Calculated properties

DFT (r2SCAN) predicts that P migration by the interstitial mechanism in AuAl2 [Fm-3m] (at rest P takes a site of Au and pushes that atom out, at the highest saddle for diffusion in three dimensions, P next to 3 Al and 3 Au, host Al displaced off the lattice sites) has a nearest P–Al separation of 2.28 Å, a nearest P–Au separation of 2.40 Å and an off-centre distance of phosphorus from the closest ideal aluminum site (vacated) of 0.94 Å.
DFT (r2SCAN) predicts that P bound to the Rh vacancy in cubic rhodium aluminide [Pm3̄m, no. 221] (P next to 8 Al and 6 Rh) has a nearest P–Al separation of 2.60 Å, a nearest P–Rh separation of 3.01 Å and an off-centre distance of phosphorus from the closest ideal rhodium site (vacated) of 0.00 Å.